DFT results

Calculations on Pt₂Ti₅N₄ (space group P3̄m1) with LDA yield a magnetic moment per atom of 0.0 μB per atom.
With HSE06+D3, we obtain for In₃AlN₄H₂Cl₂ (space group P2₁/m) a calculated energy band gap of 1.7 eV.
Calculations on Nb₄AlC₂ (space group P6₃/mmc) with r²SCAN yield a mean atomic volume of 14 A^3/atom.
Calculations on a neutral missing Ho atom in HoIr (space group Pm3̄m) (holmium-rich environment) with r²SCAN yield a formation energy of 4.4 eV.